Simulation summary

Formula	Case	Method	Remark	Result
fluorinated wurtzite ZnO(10-10), with 11.9 F per nm²	surface Zn atom (bonded to 3 O and F; 2.6 Å below the surface's top heavy atom; one of 4 alike)	PBEsol ΔSCF on r²SCAN+rVV10 geometries	its lab check passed, but had no case like this; the surface is metastable, as it has a lower form	core-level Zn 2p3/2 binding-energy shift (relative to the substrate's own line) 0.05 eV
clean amorphous InGaZnO₄	surface Zn atom (bonded to 3 O, and to Cl of the adsorbate; 1.5 Å below the adsorbate-free surface's top heavy atom) beside reacted Cl2 (split into Cl (on Zn) and Cl (on O and Zn)), θ = 0.86 nm⁻²	PBEsol ΔSCF on r²SCAN+rVV10 geometries	its lab check passed, but had no case like this; one small patch, and a learned potential made the glass; other products may be lower	core-level Zn 2p3/2 binding-energy shift (relative to the substrate's own line) 0.36 eV
Mo(110), with half a layer of O in threefold hollows (2×1)	Zn atom (in C2H5Zn; bonded to C, and to 3 Mo of the surface) of reacted ZnEt2 (split into C2H5Zn (on Mo) and C2H5 (on Mo)), coverage 0.89 per nm²	PBEsol ΔSCF on r²SCAN+rVV10 geometries	not checked against measurements; other products may be lower	core-level Zn 2p3/2 binding-energy shift (relative to Zn bonded to 2 C in gaseous ZnEt2, after adding the adsorbate-free surface's work function) -1.85 eV